Computed values

platinum thermal ALD on the Pt(111) surface by alternating Pt(CH3)2(CO)2 and O3 pulses (doses: 10 Pa for 2 s then 100 Pa for 10 s, with 5 s purges) was studied in a mean-field microkinetic model on r²SCAN+rVV10//rev-vdW-DF2 (worse than guessing on published processes) (remark: this model missed its lab check; the model has no sink for the precursor's carbon, so any that stays limits growth; saturation is unsure, as dense layers rebuild the surface; self-limited growth), where its net growth per cycle (GPC) of Pt at 100 °C equals 9.5 atoms/nm², its net growth per cycle (GPC) of Pt at 200 °C equals 9.2 atoms/nm², its net growth per cycle (GPC) of Pt at 300 °C equals 6.7 atoms/nm² and its net growth per cycle (GPC) of Pt at 400 °C equals 5.5 atoms/nm².